According to r2SCAN+U+rVV10, Cu3Si4O10(OH)2 (space group P-1, No. 2) has an exfoliation energy (E_exf) of 15.9 meV Å⁻² and an exfoliation energy without dispersion correction of 2.6 meV Å⁻².
According to r²SCAN, Fe5Pt4Au (space group P4/mmm, No. 123) has a G of 81 GPa and a Young modulus of 214 GPa.
At the r²SCAN level, KTh2(PO4)3 (potassium dithorium phosphate) (space group R-3c, No. 167) shows a bulk modulus B_0 of 75 GPa.
At the HSE level, LiPtSc6I12 (space group R-3) shows a calculated minimum direct band gap of 0.63 eV.
At the r2SCAN+rVV10 level, Na2BaPb2TeSe3 (space group R3m, No. 160) shows a ρ of 5.82 g/cm³, a decomposition energy ΔE_d (compound minus competing phases) of 21 meV atom⁻¹ and an energy of cohesion of 3.55 eV per atom.
According to r2SCAN+rVV10, La10C2O3N5 (space group C2/m, No. 12) has a bulk modulus B_0 of 125 GPa.
According to r2SCAN+rVV10, TiVO4 (space group Pmma, No. 51) has a ρ of 4.06 g/cm³, a decomposition energy ΔE_d (compound minus competing phases) of 45 meV atom⁻¹ and an energy of cohesion of 6.53 eV per atom.
According to r²SCAN, WMo2Se6 (space group Cmcm, No. 63) has a volume of 22 Å^3/atom.